At the GGA-PBEsol level, MgHf₄N₅ in Immm (on the lattice of MgTi4N5) shows an elastic Debye temperature θ_D of 686.5 K.
At the AM05 level, LiCa₂AgCl₆ in R3 shows an average volume per atom of 25 A^3/atom.